DFT results

Task: estimate the r2SCAN+rVV10 result for the reaction RuO4 → RuO3* + O* (dissociative adsorption) on Rh(111) clean surface (lateral cell area of 0.99 nm²) (remark: r2SCAN+rVV10's magnetism here may be an artefact).
Answer: Bader charge of the reacting Rh atom at the transition state 0.14 e, Bader charge of the reacting Ru atom at the transition state 1.84 e and Bader charge of the reacting O atom at the transition state -0.86 e